[DFT-HSE06] wurtz-stannite ZnCu₂SiS₄, Li substituting for Zn (Li_Zn): transition level above valence band (0/-1) = 0.16 eV, transition level below conduction band (0/-1) = 2.51 eV
[r2SCAN on a learned potential's paths] Mn₁₂Dy₂P₇ [P6̄], P vacancy migration, path: the easiest: migration barrier = 0.42 eV